Computed values

Formula & Symmetry & System & Method & Remark & Excess energy per unit surface area vs. the bulk and free H2 molecules [J/m^2] \\
\hline
3C-silicon carbide & F-43m & (110) face, H-terminated 15.5 Å slab & MACE-MPA-0 (machine-learned potential) & - & -0.394 \\
SnGe & R-3m & (0001) surface, 14.1 Å film, hydrogen-capped & PBE+D3 & doubtful: it includes the strain energy of another functional's geometry & 0.534 \\
monoclinic Ge4Si & C2/m & (100) face, H-terminated 11.5 Å slab & DFT-LDA & doubtful: it includes the strain energy of another functional's geometry & 0.178 \\
lonsdaleite germanium & - & (10-10) face, H-terminated 6.9 Å slab & GGA-PBEsol & - & 0.325 \\
trigonal SnSi3 & P3m1 & (11-20) face, H-terminated 8.1 Å slab & PET-OMAD-S (machine-learned potential) & - & 0.119 \\
trigonal SnSi5 & P3m1 & (11-20) face, H-terminated 6.0 Å slab & PET-OMAD-S (machine-learned potential) & - & 0.111 \\
SiGe & P-3m1 & (11-20) surface, 9.9 Å film, hydrogen-capped & r²SCAN & doubtful: it includes the strain energy of another functional's geometry & 0.246 \\
monoclinic SnGeSi & C2/m & (110) face, H-terminated 7.9 Å slab & GGA-PBEsol & - & 0.435 \\
diamond cubic Si & Fd-3m & (001) surface, 13.7 Å film, hydrogen-capped & WC & doubtful: it includes the strain energy of another functional's geometry & 0.479 \\
trigonal SnGeSi4 & P3m1 & (11-20) face, H-terminated 4.0 Å slab & r²SCAN & - & 0.151 \\
SiSn & Cm & (010) surface, 6.3 Å film, hydrogen-capped & AM05 & doubtful: it includes the strain energy of another functional's geometry & 0.160 \\
rhombohedral Si2GeSn & R3m & (11-20) face, H-terminated 8.2 Å slab & GGA-PBEsol & doubtful: it includes the strain energy of another functional's geometry & 0.151 \\
tetragonal SnSiGe2 & I-42d & (110) face, H-terminated 8.4 Å slab & DFT-LDA & - & 0.172 \\
α-Sn & Fd-3m & (110) surface, 6.9 Å film, hydrogen-capped & GGA-PBE & doubtful: it includes the strain energy of another functional's geometry & 0.486 \\
trigonal GeSi3 & P3m1 & (11-20) face, H-terminated 5.8 Å slab & PET-OMat-S (machine-learned potential) & - & 0.116 \\
tetragonal Ge2Si & I-4m2 & (100) face, H-terminated 4.0 Å slab & vdW-DF2 & doubtful: it includes the strain energy of another functional's geometry & 0.182 \\
orthorhombic SnGe5 & Imm2 & (010) face, H-terminated 12.4 Å slab & GGA-PBEsol & - & 0.382 \\
diamond (carbon) & - & (111) face, H-terminated 16.5 Å slab & GGA-PBE & - & -0.969 \\
trigonal SnGe4Si & P3m1 & (11-20) face, H-terminated 4.1 Å slab & GGA-PBEsol & - & 0.294 \\
trigonal Si3Ge2Sn & P3m1 & (11-20) face, H-terminated 4.0 Å slab & DFT-LDA & doubtful: it includes the strain energy of another functional's geometry & 0.070 \\
rhombohedral Sn2GeSi & R3m & (11-20) face, H-terminated 4.3 Å slab & r²SCAN+D3(BJ) & doubtful: it includes the strain energy of another functional's geometry & 0.442 \\
tetragonal GeSi5 & I-4m2 & (100) face, H-terminated 5.8 Å slab & r²SCAN & doubtful: it includes the strain energy of another functional's geometry & 0.182 \\
trigonal Sn2SiGe3 & P3m1 & (11-20) face, H-terminated 6.3 Å slab & PET-OMat-S (machine-learned potential) & - & 0.210 \\
Ge5Si & I-4m2 & (100) surface, 6.1 Å film, hydrogen-capped & DFT-LDA & doubtful: it includes the strain energy of another functional's geometry & 0.157 \\